crystal	space group	method	cell volume per atom [Å³ per atom]
intermetallic TaFeIrAl	F-43m	r²SCAN	14.3